Simulation summary

crystal, symmetry, system, method, remark, result
Sb in place of one Si atom in the top plane of the Si-terminated hexagonal MoSi2(10-11) surface, -, -, BEEF-vdW on rescaled rev-vdW-DF2 geometries, the same calculation in rev-vdW-DF2 missed its lab check on pure metals, "substitution energy of Sb for Si (Sb referenced to gas-phase SbH₃ minus 3/2 H₂, Si to solid Si) -2.04 eV; energy of segregation from the corresponding site 4.5 Å deep to this site (negative if favorable) -2.92 eV"
c-In₂O₃, -, "iridium on the indium site, on In bonded to 6 O at 2.18 Å on average, magnetization 1 μB per cell at charge +1 and 0 μB per cell at charge 0", HISS, such values missed their lab check, "Franck–Condon relaxation energy in charge state +1 after a vertical transition from charge state 0 0.80 eV; HR factor, q = +1, starting at the q = 0 geometry 14; effective vibrational energy ħΩ of the charge +1 state along the +1/0 configuration coordinate 51 meV; Franck–Condon relaxation energy in charge state 0 after a vertical transition from charge state +1 0.81 eV; HR factor, q = 0, starting at the q = +1 geometry 15; effective vibrational energy ħΩ of the charge 0 state along the +1/0 configuration coordinate 50 meV"
extra C atom at an interstitial site near the amorphous HfO₂/amorphous InGaZn₄O₇ interface, -, "4.3 Å into the amorphous HfO2 from interface 1, bonded to 3 O at charge +4, bonded to 1 Hf + 2 O at charge +2", HSE06, one site in one model; one charge is only metastable; includes a wider rearrangement of the stack; not converged with the cell's size; this method missed its lab check; includes rebonding, "1D configuration coordinate offset ΔQ, charge states +4/+2 18.7 amu^½ Å"
orthorhombic HfO₂, "Pca2₁, #29", "hydrogen interstitial paired with silicon on the hafnium site, charge 0, spin 1/2, about C1 symmetry, nucleus: Hf with 7 O at 2.09 to 2.28 Å, 3.29 Å from the atom with the most spin", DD-PBE0 on HSE06 geometries, this charge is never the stable one; the electron may be partly the host's own, ∫(ρ↑ − ρ↓) dV over the atom's Voronoi cell 0.004 electrons
Ge (Fd-3m) substitutionally doped with 1.4×10²¹ cm⁻³ Mg (3.12 at.%), -, "periodically doped with neutral impurities, r2SCAN cell parameters from before doping, excluding SOC, CB edge read at the L point", TASK on r2SCAN geometries, not checked against measurements, change in energy with doping of the lowest level arising from valence band edge splitting -0.950 eV; lowest-sublevel spectral weight of the split valence band edge Ev 14 %; doping-induced shift of the second-lowest sublevel of the split valence band edge 0.352 eV; VBM spectral weight (second split component from the bottom) 83 %
"In-Ga-Zn oxide (amorphous, 3:1:1 metal atomic ratio)", -, "O atom (bonded to 1 In and 2 Ga; 3.36 Å from the defect) at an O vacancy (charge 0; the missing O was bonded to 1 In and 2 Ga; nearest metals In at 1.4 Å, Ga at 1.8 Å, Ga at 2.3 Å, In at 3.5 Å and In at 3.5 Å)", r²SCAN, such values missed their lab check; a learned potential made the glass; it may ionize in a larger cell, C_Q (e²qQ/h) of ¹⁷O 5.70 MHz; quadrupole asymmetry parameter η 0.48
amorphous HfO₂ film on amorphous SiO₂, -, Si atom (bonded to 1 H at 1.49 Å and 3 O at 1.60 to 1.63 Å; bonded to the added H; 1.3 Å into the amorphous SiO2 from the interface) at an O vacancy with added H (charge +1; at the interface) in a stack, r2SCAN ΔSCF on HSE06 geometries, atoms' shifts narrowly missed their lab check; one small model of the interface; the frozen core made Si's shifts 12% too large in test molecules, Si 2p chemical shift relative to the same atom in the absence of the defect 0.64 eV
NiSi, Pnma, "randomly placed Al atoms on Si sites, 12.0 per 100 lattice sites, or 24% of the Si sites, atoms at rest, averaged over directions", PBEsol + Kubo-Greenwood, "over 15% unsure, as the sampled cells differ; the extrapolation to zero broadening is over 20% unsure; a cell changed shape, which a film might not allow", residual electrical resistivity 20.4 μΩ·cm; concentration-normalised residual resistivity of the defects 1.7 μΩ cm per % of sites
MgZnO2 (Pmc21) with Ge on 12.5% of the Mg sites (2.6×10²¹ cm⁻³), -, "ordered alloy, periodic array of neutral dopants, at the undoped r2SCAN lattice, no spin-orbit coupling", TASK on r2SCAN geometries, not checked against measurements; the host is distorted throughout the cell, "relative conduction band velocity at EF assuming one electron per dopant (doped over undoped, with the dopant-array band-folding correction) 0.78; spectral weight of the unfolded conduction band at the hypothetical EF for n = N_dopant 72 %; Ge contribution to the conduction band at the energy reached by filling it with one electron per dopant 8.3 %; projected weight of the undoped conduction band on the atom to be replaced, at the level one electron per dopant would reach 0.8 %"
polar orthorhombic (Pca21) Hf0.5Zr0.5O2 with Sc on 12.5% of the cation sites and compensating vacancies on 3.12% of the O sites, -, "clamped to the polar phase's (111) plane at -2% biaxial strain, in its own lowest orientation, one quasi-random Hf14Zr14Sc4O62 cell", r2SCAN+rVV10, the best-oriented polar phase is strongly distorted, Bader charge of Sc (average) 2.12 e; Bader charge of Hf (average) 2.72 e; Bader charge of Zr (average) 2.68 e; Bader charge of O (average) -1.36 e
interstitial H near the interface of Si3N4 on GaN(1-100), -, "4.6 Å into the amorphous Si3N4 from interface 2, bonded to 1 N at charge +1, bonded to 1 Si at charge -1", HISS, one site in one model; a metastable level in HSE06; the same calculation in HSE06 missed its lab check, "ε(0/-1) − E_VBM, GaN 1.92 eV"
parallel bilayer of CdI2-type PbBr2 with its upper layer shifted 5/6 of the cell's long diagonal from AbC CaB stacking, -, "ABC notation read from the bottom, anion planes capitalized, AbC AbC reached at 1/3", r2SCAN+rVV10, not checked against measurements, ΔE relative to AbC AbC stacking 51.38 meV per unit cell; distance from the top atomic plane of the lower layer to the bottom atomic plane of the upper layer 3.537 Å
the gas-phase dissociative electron attachment e⁻ + SbCl2(OSiMe3) → SbCl(OSiMe3)⁻ + Cl, -, -, PBE0-D3(BJ)//ωB97X-D3(BJ), not checked against measurements, thermochemical reaction threshold ΔE(0 K) 2.07 eV
"In-Ga-Zn oxide (amorphous, 4:1:1 metal atomic ratio)", -, "Ga atom (bonded to 4 O; 3.94 Å from the defect) at an O vacancy (charge 0; the missing O was bonded to 4 In; nearest metals In at 1.6 Å, In at 1.9 Å, In at 2.0 Å, In at 2.7 Å and In at 3.6 Å)", r²SCAN, not checked against measurements; a learned potential made the glass; with the core hole its sign may differ, "ΔEB(Ga 1s, initial state) with respect to the pristine-film Ga average 0.17 eV; initial-state Ga 1s core-level shift (CLS) from the same atom's binding energy in the pristine structure 0.10 eV"
cleavage of the Si–Si bond in the Si cluster model SiH(SiH₃)F-SiH₃ by aqueous NH₂O⁻, -, "associative alternative to the lowest reaction path identified, at 1 M etchant with 3 more explicit waters", DLPNO-CCSD(T)/CBS//B3LYP-D4 plus ωB97M-V/SMD solvation, "this method missed its lab check; rough, as a constrained structure stands in for a saddle", "free energy of activation ΔG_act (25 °C, max. rise from reactants or any prior minimum) 63.7 kJ mol⁻¹"
fourth transition state in the aqueous cleavage of the Y-O bond of YF2(H2O)-OY(OH)2(H2O) (a cluster model of Y2O3) by H2O2 (keeping its O-O bond), -, "3 further explicit waters, etchant at 1 mol/L, a path on which the metal first binds the new group; at this point: Y-O breaks", B3LYP-D4/C-PCM, -, Y–O_LG distance (LG: leaving group) 3.014 Å; imag. freq. (abs. value) 97 1/cm